Calculated properties

compound & symmetry & functional & remark & ρa(295 K), phonon-limited [uOhm cm] & electron-phonon resistivity at 295 K along [010] [uOhm cm] & electrical resistivity due to phonon scattering at 295 K, current along c [uOhm cm] & direction-averaged phonon-limited resistivity at 295 K [uOhm cm] \\
\hline
Ca2Pt2Cd & Immm, orthorhombic & PBEsol + Boltzmann transport & the same calculation in r2SCAN missed its lab check & 8.52 & 10.7 & 13.4 & 10.5 \\